compound, space group, method, formation energy [eV per atom]
PbBa4O5, I4/m, rSCAN, -2.5